First-principles data

V₂O₅ [P3₁12] was studied in r2SCAN, where its formation energy equals -2.44 eV/atom. When V2O5 (Pmmn) is measured, the formation enthalpy is -1552 kJ/mol, or -2.298 eV/atom (298 K).

Mg₂SnGeN₄ [I-4] was studied in r2SCAN, where its formation energy equals -0.58 eV/atom.

Within rev-vdW-DF2, 1T-NbSe2 [P-3m1] is found to have a formation energy of -0.85 eV/atom.

Within PBEsol, SrGeO₃ [Ia-3] is found to have a formation energy of -2.29 eV/atom.

Within r2SCAN, BaAg2SiSe2S2 [C2] is found to have a formation energy of -1.00 eV/atom.

CdZnGeSiN₄ [I-4] was studied in r2SCAN, where its formation energy equals -0.48 eV/atom.

SrCu7Mn4AlGe3Se16 [P1] was studied in HSE06, where its formation energy equals -0.67 eV/atom.

RbLiO [P4/nmm] was studied in HSE06, where its formation energy equals -1.34 eV/atom.

Within r2SCAN, (SF₆)(F₂) [C2/c] is found to have a formation energy of -1.50 eV/atom.

Within r2SCAN, GaP2O2N3 [Pbam] is found to have a formation energy of -1.11 eV/atom.

Sr₄Zn₃Si₂₀ [Pm-3n] was studied in r2SCAN, where its formation energy equals -0.20 eV/atom.

Within r2SCAN+D4, AlRhTe₄ [P2/m] is found to have a formation energy of -0.39 eV/atom.